Simulation summary

Si: silicon with 2 O and 1 Si added, structure 9f337b
functional: PBEsol
energy from the start: 0.42 eV